Simulation summary

With r2SCAN+rVV10, we obtain for AsSb4Te7 in P-3m1 an interband imaginary permittivity ε″ at 0.5 eV of 57, an interband imaginary permittivity ε″ at 0.75 eV of 48, an interband imaginary permittivity ε″ at 1 eV of 37, an interband imaginary permittivity ε″ at 1.25 eV of 81, an interband imaginary permittivity ε″ at 1.5 eV of 74 and an interband imaginary permittivity ε″ at 2 eV of 47.
Calculations on InPd2Zr2 in P4/mbm with DFT (r2SCAN) yield a resistivity–mean free path product along the worst axis of 32.8 ×10⁻¹⁶ Ω m².